We ran RPA on RPBE's orbitals, for r2SCAN's lowest face on delafossite copper(I) aluminate (R-3m) and found that its surface energy by the RPA is 1.07 J/m².
When triclinic Y5Ge4Se14(001) (P1) is calculated with r2SCAN+rVV10, the surface energy is 0.6 J/m2.
When monoclinic potassium lead chloride (P21/c) is calculated with r²SCAN, the formation energy is -1.6 eV/atom.
When orthorhombic Tl2InTi15O12Te6 (Amm2) is calculated with r²SCAN, the magnetic moment is 0.0 μB/atom.
We ran r2SCAN, Reuss's bound at 300 K on rhombohedral PbMn13SeS13 (R3) and found that its Reuss bulk modulus at 300 K by r2SCAN is 73.9 GPa.
When monoclinic CsRbWMo2Tc3Sb3Se3 (P21/m) is calculated with HSEsol, the computed band gap is 0.5 eV.
When tetragonal CuMnCrO4 (P4122) is calculated with r2SCAN+U, the density is 5.41 g/cm³.
We ran r²SCAN on tetragonal MnAl2Ge (P4/nmm) and found that its density is 5.00 g/cm³, its energy above competing phases is 190 meV/atom, its cohesive energy is 3.58 eV/atom and its states at Fermi level is 0.49 per eV per atom.
When the (210) surface of Sr8Hf3Ge5O24 (Pm-3m) is calculated with r²SCAN, the surface energy is 1.5 J/m2.
When La2IrI2 (R-3m) is calculated with r²SCAN, the density is 6.68 g/cm³, the energy above competing phases is 59 meV/atom, the cohesive energy is 4.85 eV/atom and the states at Fermi level is 0.64 per eV per atom.
When trigonal Mg3Nb6O11(02-21) (P-3m1) is calculated with r²SCAN (remark: may be polar), the surface energy is 1.9 J/m2.
When rhombohedral Li3Ta8Ir8Al3Sn5 (R3m) is calculated with r²SCAN, the bulk modulus is 194 GPa.
When trigonal KLa2AuO4 (P-3m1) is calculated with r²SCAN, the density is 6.33 g/cm³, the energy above competing phases is 55 meV/atom and the cohesive energy is 5.53 eV/atom.
We ran r2SCAN+rVV10 on orthorhombic Mg3In4(010) (Cmmm) and found that its work function is 4.4 eV.
When monoclinic InSeF (C2/m) is calculated with r2SCAN+rVV10, the volume is 21 Å³/atom.
When Na2ZnSiTe4 (I-42m) is calculated with r2SCAN+rVV10, the density is 4.11 g/cm³, the energy above competing phases is 120 meV/atom and the cohesive energy is 2.85 eV/atom.